We ran r2SCAN on the triclinic Ta3Ni7 (11-1) surface (space group P-1) (spin-unpolarized) and found that its surface energy is 2.84 J/m².
We ran r2SCAN+rVV10 on the cubic HfMo (110) surface (space group Pm-3m) and found that its surface energy is 2.41 J/m².
We ran r2SCAN on the (01-2) surface of Er4Zr3O12 (space group P-1) and found that its surface energy is 1.05 J/m².
We ran r2SCAN on the orthorhombic Ho6TlGa2 (112) surface (space group Immm) and found that its surface energy is 1.28 J/m².